First-principles data

[DFT-r2SCAN] tetragonal Ca1 P2 Pd4 Si2 Y1 in P4mm, (1,1) superlattice: energy of formation = -0.98 eV/atom
[BEEF-vdW] tetragonal Au1 Zn3 in I4/mmm: energy of formation = -0.10 eV/atom; vs measured: Au1 Zn3 (Pm-3n): formation enthalpy -93.8 kJ/mol (298 K)
[PET-OMat-S (machine-learned potential)] Ta4ReWMnCr in Pmm2, 1 + 1 superlattice: energy of formation = -0.20 eV/atom
[DFT (LDA)] tetragonal Au1 Ba1 P1 in I-4m2 (remark: doubtful: it includes the strain energy of another functional's geometry): energy of formation = -0.85 eV/atom
[DFT-PBEsol] tetragonal Co1 Rh1 Zr4 in P4/mmm, (1,1) superlattice: energy of formation = -0.38 eV/atom
[r²SCAN+SOC] HfNb2 in Cmcm (remark: doubtful: it includes the strain energy of another functional's geometry): energy of formation = 0.06 eV/atom
[DFT-r2SCAN] monoclinic Cs2 Ni1 Rh1 S4 in P2/c, (2,2) superlattice: energy of formation = -0.76 eV/atom
[DFT-HSE06] tetragonal Ga1 Si2 Y1 in P4/mmm: energy of formation = -0.31 eV/atom
[PET-OMat-S (machine-learned potential)] rhombohedral Rh3 Ti2 Zn3 in R-3m, (2,2) superlattice: energy of formation = -0.48 eV/atom
[DFT-HSE06] tetragonal Cd1 Zr3 in I4/mmm (remark: doubtful: it includes the strain energy of another functional's geometry): energy of formation = -0.04 eV/atom
[SevenNet-0 (machine-learned potential)] tetragonal Mn1 Ta2 V1 in P4/mmm: energy of formation = -0.16 eV/atom
[DFT-HSE06] monoclinic Ag1 Al2 La1 Pd1 Pt1 in P2/m, (1,1) superlattice: energy of formation = -0.90 eV/atom